Calculations on Hf₄ScN₄ (I4/m) with r2SCAN yield a ΔHf of -1.76 eV per atom.